[r2SCAN+rVV10] one Na adatom on 4% biaxially tensile-strained free-standing monolayer 1H-MoS2 with two S vacancies, one on each face, as near as they can be, at the transition state for passing through (remark: the highest hop lies on one face, not in the crossing): distance from the sheet's mid-plane = 2.11 angstrom, q_Bader(Na) = 0.89 e, shortest Na–S interatomic distance = 2.91 angstrom, shortest Na–Mo interatomic distance = 3.41 angstrom, energy cost of deforming the sheet = 2.74 eV